{"formula": "hydroxylated α-cristobalite SiO2(101) (single silanols, 4.9 OH/nm²)", "case": "band of the Si-O stretch of OH bonded to Si (mixed with the bend of OH bonded to Si; motion of the slab's own bonds; 6 modes per cell) at the reacting site before the step O-H* + HfCp2Me2 → O-Hf(C5H5)2Me* + CH4, supercell cross-section 1.6 nm²", "xc": "r2SCAN+rVV10", "mean length of the stretching bonds [Å]": 1.630, "Cartesian force constant between the bond's two atoms (along the bond) [eV/Å²]": 26.3, "share of the named motion in the band [%]": 55}